First-principles data

- (101) face of α-cristobalite (SiO$_{2}$) bearing 4.9 single silanols (≡Si–OH) per square nanometre, reaction O-Ta(NtBu)(NMe2)2* + NH3 → O-Ta(NtBu)(NH2)(NMe2)* + HNMe2 (co-reactant's ligand exchange; following O-H* + Ta(NtBu)(NMe2)3 → O-Ta(NtBu)(NMe2)2* + HNMe2; the grafted Ta is bonded to one O of the surface), cell area 1.63 nm²: transition-state theory on HSE06-D3(BJ)//r2SCAN+rVV10 (remark: r2SCAN+rVV10 missed its lab check on barriers; a lower path may exist) lg(k/s⁻¹) for passage over the barrier from the adsorbed state at 300 °C 6.3, lg(k/s⁻¹) for passage over the barrier from the adsorbed state at 400 °C 7.3
- β-phase Si$_{3}$N$_{4}$ (0001) surface functionalized with NH$_{2}$ at 6.0 groups/nm² and NH at 6.0 groups/nm², etch step (*N)2(*NH)SiCl + HF(g) + H2O(g) → (*N)2SiClF···*NH2 + H2O(g) (HF adding across the Si-N back bond (to *NH), with H2O as the proton's relay), cell area 1.50 nm²: transition-state theory on HSE06-D3(BJ)//r2SCAN+rVV10 with a ωB97M-V cluster correction (remark: r2SCAN+rVV10 missed its lab check on barriers) log10 of the rate constant in s⁻¹ for passage from the adsorbed state through the TS at 25 °C -17.2, log10 of the rate constant in s⁻¹ for passage from the adsorbed state through the TS at 250 °C -4.5, log10 of the rate constant in s⁻¹ for passage from the adsorbed state through the TS at 600 °C 2.3